First-principles data

1. cubic Ru2Ge (Fm-3m): PET-MAD-S 1.6 (machine-learned potential) formation enthalpy 0.33 eV per atom
2. rhombohedral MgGa2 (R32): HSE06 theoretical bandgap energy 0.00 eV